| formula | symmetry | case | theory | computed band gap [eV] | measured |
|---|---|---|---|---|---|
| 3C-silicon carbide | F4̄3m | -3% [001] uniaxial strain | HSE06 hybrid DFT | 1.90 | unstrained SiC (β (cubic, diamond-type), F-43m): band gap = 2.2 eV |